The reaction F* + HfCl4 → Cl* + HfFCl3 at a full inhibitor layer of aniline (bound by aniline → aniline*; 3.3 per nm²) on a-HfO$_2$ (F coverage: 6.7 nm⁻²) (slab cell with a surface area of 1.19 nm²) was studied in r²SCAN+rVV10 (remark: not checked against measurements; one patch of a glass that a learned potential made; the slab has a lower form), where its ΔE, separated reactants → adsorbed products equals -0.62 eV and its overall reaction energy, separated reactants to separated products equals -0.01 eV.